tetragonal PtAu$_2$Zn$_3$ (P4/mmm, #123)
functional: r2SCAN
optical reflectivity R at 450 nm: 54 %
optical reflectivity R at 550 nm: 62 %
optical reflectivity R at 633 nm: 79 %
optical reflectivity R at 650 nm: 81 %